Compound	Space group	Case	Method	Vacuum work function [eV]
TaTi5C4	C2/m, monoclinic	(20-1) slab, half a layer of Ti termination above Ti and 2 C	r2SCAN	3.65
TiCr2Te4	C2/m, monoclinic	(100) slab, Te termination above Cr	r2SCAN+rVV10	5.05
Ag5Y4Ca	P4/mmm, tetragonal	(001) slab, Ca termination above Ag	r2SCAN	3.16
TiNb5Ir2	P-4m2	(001) surface, ending in Nb2Ir over Nb	r2SCAN	4.36
V6SiSb	Pm-3	(111) surface, ending in half a plane of Si over 3 V	r2SCAN	4.02
IrCuSiS4	Imma, orthorhombic	(101) slab, Si termination above Cu	r2SCAN	5.13
Fe2CrSi	Fm-3m	(110) surface, ending in Fe2CrSi over Fe2CrSi	r2SCAN	4.87
Zn2Ba3P4	C2/m, monoclinic	(010) slab, Zn2Ba3P4 termination above Zn2Ba3P4	r2SCAN+rVV10	2.93
IrMgLa4	F-43m, cubic	(110) slab, Mg termination above 5 La	r2SCAN	2.83
Al2Nb3C	P4132, cubic	(111) slab, Al termination above Nb3C	r2SCAN	4.01
V4NiS8	C2/m, monoclinic	(31-2) slab, half a layer of S termination above S, S and 2 V	r2SCAN	5.61
PdBa2As2	C2/m, monoclinic	(100) slab, Ba termination above As	r2SCAN+rVV10	1.59
InP4N7	Pmn21, orthorhombic	(100) slab, InN termination above P	r2SCAN	4.65
Sc2SbSe	Pmmn, orthorhombic	(011) slab, Se termination above Sc	r2SCAN	3.24
CuBaS3	P21, monoclinic	(010) slab, BaCuS termination above S	r2SCAN+rVV10	4.05
V5Te8	C2/m, monoclinic	(001) slab, Te termination above 2 V	r2SCAN+rVV10	4.90